Simulation summary

Within LDA, Cu$_{2}$RhCoAl$_{4}$ in P4/mmm is found to have a maximum local spin moment of 0.000 μB.

Within PBE+U, CsCuFeF$_{6}$ in C2/c is found to have a maximum local spin moment of 4.390 μB.

MgMn$_{5}$S$_{3}$Se$_{3}$ in P3m1 (biaxial ε$_{∥}$ = -3%, (10$\bar{1}$0) plane) was studied in PBE, where its maximum local spin moment equals 4.383 μB, its strain-induced change in total energy equals 8.997 meV per atom and its average in-plane stress (tensile positive) equals -1.902 GPa.

MoSn$_{3}$S$_{8}$ in R$\bar{3}$m (-3.6% equibiaxial strain in (11$\bar{2}$0), other strain components zero) was studied in r²SCAN+rVV10, where its maximum local spin moment equals 1.577 μB.

CdCuV$_{2}$O$_{7}$ in C2 was studied in r²SCANh, where its maximum local spin moment equals 0.740 μB.

CoZnO2 in R-3m (started as C2/m) was studied in PBE+U, where its maximum local spin moment equals 2.643 μB.

Within PBE+U, Sr2NbVO7 in Cmc21 is found to have a maximum local spin moment of 0.000 μB.

Within LDA, CdMnSeTe in R3m ([0001] axis strained uniaxially by +2%) (remark: not the ground state) is found to have a maximum local spin moment of 4.724 μB, a strain-induced change in total energy of 1.880 meV per atom and a σ$_{uniaxial}$ (tensile > 0) of 1.080 GPa.

SrCeH6 in R-3m (+1.12% shear strain between [0001] and [1-100]) was studied in PBEsol, where its maximum local spin moment equals 0.147 μB, its strain-induced change in total energy equals 0.152 meV per atom and its σ$_{shear}$ equals 0.442 GPa.

CsTiCl$_{3}$ in P6$_{3}$/mmc (biaxial ε$_{∥}$ = -0.5%, (0001) plane) was studied in vdW-DF-cx (remark: doubtful: the k-mesh, or the interpolation on it, may be too coarse), where its maximum local spin moment equals 0.982 μB.

Within PBEsol+U, Cu$_{2}$CoSnS$_{4}$ in Fmm2 is found to have a maximum local spin moment of 2.188 μB.

GdScO$_{3}$ in P3m1 (keeping the LaScO$_{3}$ lattice) was studied in PBEsol, where its maximum local spin moment equals 6.772 μB.